- W native oxide, modeled as a-WO₃ with 4.1 OH/nm², reaction C5H13O3Si* + H2O → C5H14O3Si + OH* at a full inhibitor layer of trimethoxy(propyl)silane (bound by Si(nPr)(OMe)3 + H* → SiC5H13O2* + CH4O; 2.0 per nm²), 1.46 nm² of surface per supercell: HSE06-D3(BJ)//r2SCAN+rVV10 (remark: r2SCAN+rVV10 missed its lab check on layers' densities and losses; one patch of a glass that a learned potential made) reaction energy (from the separated reactants to the adsorbed products) -0.12 eV, reaction energy (from the separated reactants to the separated products) 0.86 eV, desorption energy of the gaseous product 0.99 eV
- OH-terminated amorphous HfO₂ (6.7 OH nm⁻²), reaction OH* + OctPO3H2 → C8H18O3P* + H2O (with further changes of bonds; OctPO3H2 = octylphosphonic acid), 2.39 nm² of surface per supercell: rev-vdW-DF2//r2SCAN+rVV10 (remark: not checked against measurements; one patch of a glass that a learned potential made; the gaseous product is hardly bound there) reaction energy (from the separated reactants to the adsorbed products) -2.02 eV